Calculated properties

## Pt<sub>3</sub>Ni<sub>2</sub>Co<sub>4</sub> (space group C2/m, No. 12)
r²SCAN results
remark: doubtful: the result may have an error that comes from the set-up or the analysis
max. Γ phonon freq. (computed cell): 283.3 cm-1